{"formula": "NbW₃S₆Se₂", "sg": "P6̄m2", "case": "neutral Se antisite on the W site (site 2 of 2), 36-atom cell, chemical potentials of the pure elements", "xc": "HSE06", "remark": "doubtful: it includes the strain energy of another functional's geometry", "formation energy E_f [eV]": 6.26}